First-principles data

crystal & symmetry & case & method & result \\
\hline
Al$_4$Au$_3$La$_2$Si$_2$ & Cmmm & neutral B interstitial defect, supercell of 33 atoms & r²SCAN & largest displacement of a host atom 0.608 Å \\
Br$_2$Cs$_2$F$_2$I$_2$Ru & Fmmm & - & r²SCAN & heat of formation -1.65 eV/atom \\
O$_8$SiSrV$_2$ & P$\bar{3}$ & - & r²SCAN & heat of formation -2.85 eV/atom \\
Ga4BNP4 & Cm & - & r²SCAN & m$_e$* 0.39 m₀ \\
AlRuZr & Cmcm & - & GGA-PBEsol & near-Fermi-level density of states (DOS, window half-width ≈ 0.4 eV) 0.576 states/eV per atom \\
Al$_4$IrNiRu$_4$ (110) surface & P4mm & 8.3-Å-thick slab & r²SCAN & WF 4.91 eV \\
Bi$_2$O$_4$Sr & R$\bar{3}$m & two-dimensional (2D) nanosheet, 2-layer-thick film & r2SCAN+D3(BJ) & m$_e$* 1.15 m₀ \\
Cu$_3$P$_2$Y & C2/m & - & PET-OMat-S (machine-learned potential) & bulk modulus K 80 GPa \\